Simulation summary

According to r²SCAN, Cu4Be3Al (Im-3m) has a width of the clear window above the lowest plasmon of 0.07 eV, a width of the hyperbolic range of photon energy of 0.00 eV, a chroma C* of 73, a lightness L* of 93, a redness a* of -10 and a yellowness b* of 72. According to r2SCAN+rVV10, BaCdTe2 (Pnma) has a net moment of 0.00 μB per atom. According to HSE, CdPdF4 (I4/mcm) has a theoretical least direct gap of 3.37 eV. According to HSE, TlF (thallium monofluoride) (Fm-3m) has a theoretical band gap of 3.02 eV. According to r2SCAN+rVV10, Ba3Br5F (Amm2) has a net moment of 0.00 μB per atom. According to r²SCAN, RuZn (Pm-3m) has a volume of 13.5 Å³ per atom. At the r²SCAN level, beta-tantalum oxide nitride (P2_1/c) (temperature: 300) shows a lattice thermal conductivity in its best direction at 300 K by the Boltzmann equation in r2SCAN of 24.83 W/(m K), a lattice thermal conductivity in its worst direction at 300 K by the Boltzmann equation in r2SCAN of 22.80 W/(m K), a ratio of the best direction's lattice thermal conductivity to the worst's at 300 K by the Boltzmann equation in r2SCAN of 1.09, a mean lattice thermal conductivity with one isotope of each element at 300 K by the Boltzmann equation in r2SCAN of 24.12 W/(m K), a mean width of the phonons, as a share of their frequency, at 300 K by the Boltzmann equation in r2SCAN of 0.9 % and a share of the lattice thermal conductivity that is tunnelling between modes at 300 K by the Boltzmann equation in r2SCAN of 1 %. At the HSE06 with spin-orbit coupling level, Fr2NaYF6 (Fm-3m) shows an excess of the least direct gap over the band gap by HSE06 with spin-orbit coupling of 0.00 eV and a narrowing of HSE06's band gap by spin-orbit coupling of 0.48 eV. Experiment gives CrF3 (R-3c) a formation enthalpy of -1173 kJ/mol, or -3.039 eV/atom (298 K). At the r2SCAN+U level, CrF3 (R-3c) shows an energy of formation of -3.04 eV per atom. Experiment gives Zn2NF (phase not stated) a band gap of 2.8 eV. At the HSE level, Zn2NF (zinc nitride fluoride) (P4_12_12) shows a theoretical band gap of 2.70 eV. According to r²SCAN, BaCoP (P2_13) has a net moment of 0.00 μB per atom. At the r²SCAN level, Y2RuGe2 (C2/m) (wavelength: 633, thickness: 10) shows a yellowness b* of 0.00, a chroma C* of 3, a share of sunlight that a flat surface absorbs of 52 %, a transmittance of daylight through a film 10 nm thick of 30 %, a width of the hyperbolic range of photon energy of 0.00 eV and a contrast of the reflectance between polarisations at 633 nm of 6 points. According to r²SCAN, AcSnGe (Cmcm) has a net moment of 0.00 μB per atom. As measured, KLaO2 (R-3m) has a density of 4.68 g/cm³ (α-NaFeO2 type, powder, directly measured, not X-ray density). At the HSE level, KLaO2 (R-3m) shows a theoretical least direct gap of 5.24 eV, a density of 4.69 g/cm³ and an energy above competing phases of -101 meV/atom. Experimentally, FeCo (Pm-3m) has an ordered moment of 2.9 μB (for Fe) and a saturation magnetisation of 2.433 T (wairauite). At the r²SCAN level, α′-FeCo shows a largest atomic moment of 3.09 μB, a magnetisation of 2.46 T, a size of the spin polarisation at Fermi level of 18 % and a lead of parallel spins over the best other order of 339 meV per magnetic atom. At the r2SCAN with independent particles and G0W0's gap, at long wavelengths level, SnWO4 (tin(II) tungstate) (P2_1/c) (gap: G0W0, wavelength: 589, thickness: 500) shows a long-wave refractive index by independent particles of 2.26 and a long-wave birefringence by independent particles of 0.119. At the r²SCAN level, MgZnGa (Pnma) shows an energy above competing phases of 25 meV/atom and a states at Fermi level of 0.25 per eV per atom. As measured, Na2BaSnS4 (tetragonal, I-42d) has a band gap of 3.27 eV (single crystal). At the HSE level, Na2BaSnS4 (I-42m) shows a theoretical band gap of 3.61 eV. At the GGA-PBE level, CaZn2Se3 (Cmc21) shows a volume of 26.9 Å³ per atom. At the PBEsol, of the electrons alone, at long wavelengths level, KLi2BO3 (Amm2) shows a refractive index of 1.503 and a birefringence of 0.033. In experiments on CdP2 (tetragonal), the electronic permittivity is 8.1 (single crystal, in the basal plane, 300 K, infrared reflectivity oscillator fit). At the r2SCAN+rVV10 with independent particles and HSE06's gap level, orthorhombic cadmium diphosphide shows an electronic permittivity by independent particles of 8.41, a spread of the onset of absorption between polarisations of 0.02 eV, a limiting solar efficiency of a film 500 nm thick of 10.4 % and an absorption coefficient at 589 nm of 0.00 per μm. At the HSE level, H6Si5O2F4 (P1) shows a theoretical band gap of 4.88 eV. At the r²SCAN level, LiGa3 (P6_3/mmc) shows a density of 5.51 g/cm³, a cohesive energy of 2.66 eV/atom and a states at Fermi level of 0.349 per eV per atom. At the r2SCAN, averaged at 300 K level, LuAlSnO5 (Pbam) shows a mean hole mass of 3.09 mₑ.